crystal; space group; case; functional; remark; result
V3S4 (trivanadium tetrasulfide); P63/m, No. 176; W_V, on 1 of 12 sublattice sites; DFT-PBEsol; -; near-Fermi-level density of states (DOS, window half-width ≈ 0.4 eV) 0.516 states/eV per atom
MnTi3La2B4; C222, No. 21; -; DFT-PBEsol; -; "near-Fermi-level density of states (DOS, window half-width ≈ 0.4 eV) 0.912 states/eV per atom; E_mix (ref. LaMn2B2 and LaTi2B2, both I4/mmm) 30.54 meV/atom"
Ga4Co2Fe; I4/mmm, No. 139; -; DFT-PBEsol; doubtful: two programs disagree under PBEsol; near-Fermi-level density of states (DOS, window half-width ≈ 0.4 eV) 0.528 states/eV per atom
Sn6CuAu7Pd2; Pm, No. 6; -; DFT-PBEsol; -; near-Fermi-level density of states (DOS, window half-width ≈ 0.4 eV) 0.355 states/eV per atom